- formation of P(O)(OH)$_{2}$(OIn(OH)$_{2}$(H$_{2}$O)) and SbH$_{3}$ from H$_{3}$PO$_{4}$ and In(OH)$_{2}$(SbH$_{2}$)(H$_{2}$O) in water, 1 mol dm⁻³ in pure water, undissociated forms, no explicit solvent: LC-ωPBE-D3(BJ)/SMD//B3LYP-D4 (remark: checked against only a few measurements) change in Gibbs energy on reaction at 25 °C 3.9 kJ mol⁻¹
- H$_{2}$O + Si(GeH$_{3}$)(OSiH$_{3}$)$_{3}$ → Si(OH)(OSiH$_{3}$)$_{3}$ + GeH$_{4}$ (in water), 1 mol dm⁻³ in pure water, undissociated forms, no explicit solvent: ωB97M-V/C-PCM//B3LYP-D4 (remark: checked against only a few measurements) change in Gibbs energy on reaction at 25 °C -114.5 kJ mol⁻¹
- solution-phase reaction NH$_{2}$OH + Al(OH)$_{2}$(NHAl(OH)$_{2}$(H$_{2}$O))(H$_{2}$O) → Al(OH)$_{2}$(ONH$_{2}$)(H$_{2}$O) + Al(OH)$_{2}$(NH$_{2}$)(H$_{2}$O) (H2O solvent), 1 mol dm⁻³ in pure water, undissociated forms, no explicit solvent: ωB97M-V/C-PCM//B3LYP-D4 (remark: checked against only a few measurements) change in Gibbs energy on reaction at 25 °C -57.5 kJ mol⁻¹
- aqueous reaction HF + H10O7Si5 (SMILES O[Si]1(O)O[SiH2]O[SiH2]O[SiH2]O[SiH2]O1) → SiF(OH)2(OSiH2OSiH2OSiH2OSiH2OH), 1 mol dm⁻³ in pure water, undissociated forms, no explicit solvent: DLPNO-CCSD(T)/CBS//B3LYP-D4 plus ωB97M-V/SMD solvation (remark: checked against only a few measurements; the continuum hydrates HF too weakly) change in Gibbs energy on reaction at 25 °C -6.5 kJ mol⁻¹
- the aqueous reaction HF + Ti(OH)3(OSi(OH)3) → Si(OH)4 + TiF(OH)3, undissociated molecules at 1 mol/L in pure water, no explicit solvent: LC-ωPBE-D3(BJ)/SMD//B3LYP-D4 (remark: checked against only a few measurements; the continuum hydrates HF too weakly) change in Gibbs energy on reaction at 25 °C -46.6 kJ mol⁻¹
- H$_{2}$O + GeF$_{2}$(GeH$_{3}$)$_{2}$ → GeH$_{4}$ + GeF$_{2}$(OH)(GeH$_{3}$) (in water), 1 mol dm⁻³ in pure water, undissociated forms, no explicit solvent: PBE0-D3(BJ)/SMD//B3LYP-D4 (remark: checked against only a few measurements) change in Gibbs energy on reaction at 25 °C -12.7 kJ mol⁻¹
- Si(OH)$_{3}$(CH$_{2}$CH$_{3}$) + HF → CH$_{3}$(CH$_{3}$) + SiF(OH)$_{3}$ (in water), 1 mol dm⁻³ in pure water, undissociated forms, no explicit solvent: r2SCAN-D4/SMD//B3LYP-D4 (remark: checked against only a few measurements; the continuum hydrates HF too weakly) change in Gibbs energy on reaction at 25 °C -147.9 kJ mol⁻¹
- the aqueous reaction HOCl + SiH2(GeH3)2 → HCl + SiH2(GeH3)(OGeH3), undissociated molecules at 1 mol/L in pure water, no explicit solvent: PBE0-D3(BJ)/SMD//B3LYP-D4 (remark: checked against only a few measurements) change in Gibbs energy on reaction at 25 °C -313.2 kJ mol⁻¹
- CH$_{3}$C(O)OOH + GeH$_{2}$(OH)(GeH$_{3}$) → CH$_{3}$COOH + GeH(OH)$_{2}$(GeH$_{3}$) (in water), 1 mol dm⁻³ in pure water, undissociated forms, no explicit solvent: DLPNO-CCSD(T)/CBS//B3LYP-D4 plus ωB97M-V/SMD solvation (remark: checked against only a few measurements) change in Gibbs energy on reaction at 25 °C -389.1 kJ mol⁻¹
- H$_{2}$O$_{2}$ + SiF(OH)(SiH$_{3}$)$_{2}$ → H$_{2}$O + SiF(OH)(SiH$_{3}$)(OSiH$_{3}$) (in water), 1 mol dm⁻³ in pure water, undissociated forms, no explicit solvent: r2SCAN-D4/SMD//B3LYP-D4 (remark: checked against only a few measurements) change in Gibbs energy on reaction at 25 °C -536.7 kJ mol⁻¹
- reaction H$_{2}$O + [Ga(OH)$_{3}$(NH$_{2}$)]⁻ → NH$_{3}$ + [Ga(OH)$_{4}$]⁻ in aqueous solution, 1 mol dm⁻³ in pure water, undissociated forms, no explicit solvent: PBE0-D3(BJ)/SMD//B3LYP-D4 (remark: checked against only a few measurements) change in Gibbs energy on reaction at 25 °C -48.8 kJ mol⁻¹
- CH$_{3}$C(O)OOH + SiH(OH)(PH$_{2}$)(SiH$_{3}$) → CH$_{3}$COOH + Si(OH)$_{2}$(PH$_{2}$)(SiH$_{3}$) (in water), 1 mol dm⁻³ in pure water, undissociated forms, no explicit solvent: LC-ωPBE-D3(BJ)/SMD//B3LYP-D4 (remark: checked against only a few measurements) change in Gibbs energy on reaction at 25 °C -441.5 kJ mol⁻¹
- H$_{2}$O$_{2}$ + SiH$_{2}$(OH)(PH$_{2}$) → H$_{2}$O + SiH$_{2}$(OH)(OPH$_{2}$) (in water), 1 mol dm⁻³ in pure water, undissociated forms, no explicit solvent: DLPNO-CCSD(T)/CBS//B3LYP-D4 plus ωB97M-V/SMD solvation (remark: checked against only a few measurements) change in Gibbs energy on reaction at 25 °C -404.4 kJ mol⁻¹
- the aqueous reaction H2O + GeHF(GeH3)2 → H2 + GeF(OH)(GeH3)2, undissociated molecules at 1 mol/L in pure water, no explicit solvent: LC-ωPBE-D3(BJ)/SMD//B3LYP-D4 (remark: checked against only a few measurements) change in Gibbs energy on reaction at 25 °C -13.7 kJ mol⁻¹
- reaction H$_{2}$O + Si(OH)$_{3}$(OAl(OH)$_{2}$(H$_{2}$O)) → Si(OH)$_{4}$ + Al(OH)$_{3}$(H$_{2}$O) in aqueous solution, 1 mol dm⁻³ in pure water, undissociated forms, no explicit solvent: r2SCAN-D4/SMD//B3LYP-D4 (remark: checked against only a few measurements) change in Gibbs energy on reaction at 25 °C 17.6 kJ mol⁻¹
- H$_{2}$O + Si$_{2}$H$_{6}$ → SiH$_{2}$(OH)(SiH$_{3}$) + H$_{2}$ (in water), 1 mol dm⁻³ in pure water, undissociated forms, no explicit solvent: ωB97M-V/SMD//B3LYP-D4 (remark: checked against only a few measurements) change in Gibbs energy on reaction at 25 °C -48.6 kJ mol⁻¹, ΔE$_{rxn}$ (electronic) -36.1 kJ mol⁻¹
- solution-phase reaction Si(OH)$_{3}$(NHCH$_{3}$) + H$_{3}$PO$_{4}$ → CH$_{3}$(NH$_{2}$) + Si(OH)$_{3}$(OP(O)(OH)$_{2}$) with water as the solvent, 1 mol dm⁻³ in pure water, undissociated forms, no explicit solvent: DLPNO-CCSD(T)/CBS//B3LYP-D4 plus ωB97M-V/SMD solvation (remark: checked against only a few measurements) change in Gibbs energy on reaction at 25 °C -45.4 kJ mol⁻¹
- HF + Si(NH$_{2}$)$_{3}$(OSiF$_{3}$) → SiF$_{4}$ + Si(OH)(NH$_{2}$)$_{3}$ (in water), 1 mol dm⁻³ in pure water, undissociated forms, no explicit solvent: ωB97M-V/SMD//B3LYP-D4 (remark: checked against only a few measurements; the continuum hydrates HF too weakly) change in Gibbs energy on reaction at 25 °C -1.8 kJ mol⁻¹, ΔE$_{rxn}$ (electronic) 5.8 kJ mol⁻¹
- the aqueous reaction HF + GeH2(OH)(GeH3) → H2O + GeH2F(GeH3), undissociated molecules at 1 mol/L in pure water, no explicit solvent: ωB97M-V/C-PCM//B3LYP-D4 (remark: checked against only a few measurements) change in Gibbs energy on reaction at 25 °C -30.1 kJ mol⁻¹
- SiF(OSiH$_{3}$)$_{3}$ + H$_{2}$O$_{2}$ → SiF(OOH)(OSiH$_{3}$)$_{2}$ + SiH$_{3}$(OH) (in water), 1 mol dm⁻³ in pure water, undissociated forms, no explicit solvent: LC-ωPBE-D3(BJ)/SMD//B3LYP-D4 (remark: checked against only a few measurements) change in Gibbs energy on reaction at 25 °C 40.5 kJ mol⁻¹
- H$_{2}$O + Si(OH)$_{2}$(GeH$_{3}$)$_{2}$ → Si(OH)$_{3}$(GeH$_{3}$) + GeH$_{4}$ (in water), 1 mol dm⁻³ in pure water, undissociated forms, no explicit solvent: PBE0-D3(BJ)/SMD//B3LYP-D4 (remark: checked against only a few measurements) change in Gibbs energy on reaction at 25 °C -94.5 kJ mol⁻¹
- solution-phase reaction HF + Ga(OH)$_{2}$(NHGa(OH)$_{2}$(H$_{2}$O))(H$_{2}$O) → Ga(OH)$_{2}$(NH$_{2}$)(H$_{2}$O) + GaF(OH)$_{2}$(H$_{2}$O) (H2O solvent), 1 mol dm⁻³ in pure water, undissociated forms, no explicit solvent: ωB97M-V/C-PCM//B3LYP-D4 (remark: checked against only a few measurements) change in Gibbs energy on reaction at 25 °C -43.9 kJ mol⁻¹
- Si(CH$_{3}$)(OSiH$_{3}$)$_{3}$ + HCl → SiCl(CH$_{3}$)(OSiH$_{3}$)$_{2}$ + SiH$_{3}$(OH) (in water), 1 mol dm⁻³ in pure water, undissociated forms, no explicit solvent: ωB97M-V/C-PCM//B3LYP-D4 (remark: checked against only a few measurements) change in Gibbs energy on reaction at 25 °C 15.1 kJ mol⁻¹
- the aqueous reaction HCl + Ge(OH)3(SGeH3) → GeCl(OH)3 + SH(GeH3), undissociated molecules at 1 mol/L in pure water, no explicit solvent: ωB97M-V/C-PCM//B3LYP-D4 (remark: checked against only a few measurements) change in Gibbs energy on reaction at 25 °C -23.6 kJ mol⁻¹